First-principles data

r²SCAN gives rhombohedral O₆PaRa₂Y (R3̄, no. 148) a cell volume per atom of 17.3 Å³ per atom.
PBE gives orthorhombic Ca₂FeP₂ (Ibam, no. 72) a cell volume per atom of 21.3 Å³ per atom.
HSEsol gives trigonal BiBr₂CuTe (P3̄m1, no. 164) a cell volume per atom of 30.1 Å³ per atom.
HSEsol gives triclinic NbS₄ (P1̄, no. 2) a cell volume per atom of 25.0 Å³ per atom.